DFT results

HSE06 hybrid DFT predicts that an Al-for-Si substitution in sinoite (disilicon dinitride oxide) (charge 0, spin 1/2, about C1 symmetry, nucleus: Al with 1 O at 1.69 Å and 3 N at 1.80 to 1.93 Å, part of the defect, 1.93 Å from the atom with the most spin) (remark: the isotropic part lacks core polarization) has a ²⁷Al Fermi contact coupling A_iso of -20.5 MHz and a ²⁷Al anisotropic hyperfine constant b (A∥ = a + 2b) of 0.61 MHz.

r2SCAN on HSE06 geometries gives Zn on the Ga site neighboring an Al-for-Ga substitution in indium gallium zinc oxide (space group P2/m) (Ga and Zn ordered in rows, charge 0, spin 1/2, about Cs symmetry, nucleus: Al with 5 O at 1.81 to 1.93 Å, part of the defect, 1.84 Å from the atom with the most spin) (remark: the isotropic part lacks core polarization) a ²⁷Al Fermi contact coupling A_iso of -21.9 MHz and a ²⁷Al anisotropic hyperfine constant b (A∥ = a + 2b) of 0.67 MHz.

PBEsol on HSE06 geometries gives a Fe-for-Al substitution in α-aluminium oxide (charge +2, spin 3/2, about C3 symmetry, nucleus: Al with 6 O at 1.82 to 2.03 Å, 2.68 Å from the atom with the most spin) (remark: the isotropic part lacks core polarization) a ²⁷Al Fermi contact coupling A_iso of 1.80 MHz and a ²⁷Al anisotropic hyperfine constant b (A∥ = a + 2b) of 0.97 MHz.

r2SCAN on HSE06 geometries gives a N vacancy neighboring a C-for-N substitution in aluminium nitride (charge +3, spin 1/2, about Cs symmetry, nucleus: Al with 3 N at 1.87 to 1.88 Å and 1 C at 2.08 Å, 2.08 Å from the atom with the most spin, mean of 2 alike) (remark: the isotropic part lacks core polarization) a ²⁷Al Fermi contact coupling A_iso of 15.0 MHz and a ²⁷Al anisotropic hyperfine constant b (A∥ = a + 2b) of 11.1 MHz.

r2SCAN on HSE06 geometries predicts that Al on Hf's site in HfO2 (space group Pca21) (charge +1, spin 1, about C1 symmetry, nucleus: Al with 6 O at 1.92 to 2.02 Å, part of the defect, 1.96 Å from the atom with the most spin) (remark: a lower, rearranged state exists; the electron may be partly the host's own; the isotropic part lacks core polarization) has a ²⁷Al Fermi contact coupling A_iso of -19.5 MHz and a ²⁷Al anisotropic hyperfine constant b (A∥ = a + 2b) of -0.30 MHz.

PBEsol on HSE06 geometries predicts that an Al-for-Sn substitution in rutile tin(IV) oxide (charge 0, spin 1/2, about C2v symmetry, nucleus: Al with 6 O at 1.85 to 2.12 Å, part of the defect, 2.12 Å from the atom with the most spin) (remark: the isotropic part lacks core polarization) has a ²⁷Al Fermi contact coupling A_iso of -12.0 MHz and a ²⁷Al anisotropic hyperfine constant b (A∥ = a + 2b) of 0.34 MHz.

DD-PBE0 on HSE06 geometries gives a Ga vacancy neighboring an Al-for-Ga substitution in monoclinic gallia (charge -1, spin 1, on the Ga site with 4 O at a mean 1.84 Å and the Ga site with 4 O at a mean 1.84 Å, about C2h symmetry, nucleus: Al with 6 O at 1.91 to 1.98 Å, part of the defect, 3.73 Å from the atom with the most spin) (remark: the isotropic part lacks core polarization) a ²⁷Al Fermi contact coupling A_iso of -0.57 MHz and a ²⁷Al anisotropic hyperfine constant b (A∥ = a + 2b) of 0.40 MHz.

r2SCAN on HSE06 geometries predicts that O in an interstitial position neighboring substitutional Al in elemental silicon (charge 0, spin 1/2, about Cs symmetry, nucleus: Al with 1 O at 1.69 Å and 3 Si at 2.39 to 2.55 Å, part of the defect, 2.55 Å from the atom with the most spin) (remark: this charge is never the stable one; probably depends on the cell's size; sensitive to the k-mesh; the isotropic part lacks core polarization) has a ²⁷Al Fermi contact coupling A_iso of 0.45 MHz and a ²⁷Al anisotropic hyperfine constant b (A∥ = a + 2b) of 12.7 MHz.

r2SCAN on HSE06 geometries gives Al on Si's site next to interstitial Cu in α-quartz SiO2 (space group P3221) (charge -1, spin 1/2, about C2 symmetry, nucleus: Al with 4 O at 1.69 to 1.75 Å, part of the defect, 2.7 Å from the atom with the most spin) (remark: this charge is never the stable one; the isotropic part lacks core polarization) a ²⁷Al Fermi contact coupling A_iso of 3.85 MHz and a ²⁷Al anisotropic hyperfine constant b (A∥ = a + 2b) of 0.23 MHz.

DD-PBE0 on HSE06 geometries predicts that an O vacancy neighboring an Al-for-Hf substitution in hafnium zirconate (space group Pc) (polar orthorhombic phase, Hf and Zr in alternate (001) planes, charge 0, spin 1/2, on the O site with 2 Hf and 2 Zr at a mean 2.19 Å, about C1 symmetry, nucleus: Al with 6 O at 1.90 to 2.14 Å, part of the defect, 3.79 Å from the atom with the most spin) (remark: the isotropic part lacks core polarization) has a ²⁷Al Fermi contact coupling A_iso of 0.13 MHz and a ²⁷Al anisotropic hyperfine constant b (A∥ = a + 2b) of 0.37 MHz.